| Compound | Space group | Case | observed | Functional | Remark | Result |
|---|---|---|---|---|---|---|
| Li2FeO3 | Cmc21 | -2% biaxial strain in the (100) plane | - | GGA-PBEsol | doubtful: the cells may differ in a second way, such as a distortion that only some of them made, so their differences needn't come from the stated change | maximum local spin moment 2.604 μB; E<sub>strain</sub> 11.80 meV/atom; mean biaxial stress (tension positive) 0.669 GPa |
| TiVAs4 | Pnnm | - | - | GGA-PBE | - | maximum local spin moment 0.090 μB |
| AlBiFe2O6 | R3 | - | - | GGA-PBE | - | maximum local spin moment 3.485 μB |
| intermetallic GdNi<sub>4</sub>Pb<sub>2</sub> | I4/mcm | - | - | PBE+U | - | maximum local spin moment 6.940 μB |
| FeTaO<sub>4</sub> (iron tantalum oxide) | F222 | - | FeTaO4 (P42/mnm): ordered moment = 2.96 μB (for Fe, 77 K) | HSE | - | maximum local spin moment 4.156 μB |
| MnZrO<sub>3</sub> (manganese zirconium oxide) | R-3 | lattice fixed to that of MnTiO<sub>3</sub> | - | r2SCAN+rVV10 | - | maximum local spin moment 4.407 μB |
| Li8FeO5F | P63 | - | - | PBE+U | - | maximum local spin moment 4.170 μB |
| Cr2GeO4F2 | Pnma | - | - | vdW-DF-C09 | not the ground state | maximum local spin moment 2.755 μB |
| CdMnTi<sub>2</sub>O<sub>6</sub> (cadmium manganese titanium oxide) | R3 | biaxially strained by +0.75% in the (0001) plane | - | GGA-PBE | - | maximum local spin moment 4.019 μB; E<sub>strain</sub> 1.276 meV/atom; mean biaxial stress (tension positive) 2.488 GPa |
| NiO<sub>8</sub>ICl | R3 | - | - | DFT-LDA | - | maximum local spin moment 1.544 μB |
| ScBi<sub>2</sub>FeO<sub>6</sub> (scandium bismuth iron oxide) | R3 | +0.75% strain applied along the [0001] axis | - | GGA-PBEsol | not the ground state | maximum local spin moment 3.682 μB; E<sub>strain</sub> 0.260 meV/atom; uniaxial stress (tension positive) 0.864 GPa |
| Ru<sub>2</sub>MnO<sub>6</sub> (ruthenium manganese oxide) | R-3m | - | - | PBE+U | - | maximum local spin moment 4.660 μB |